## Y2TaNbO8 [C2, no. 5], Zr_Y defect (site 2 of 2), 1 in 4
rSCAN results
remark: doubtful: it includes the strain energy of another functional's geometry
substitutional energy: 1.87 eV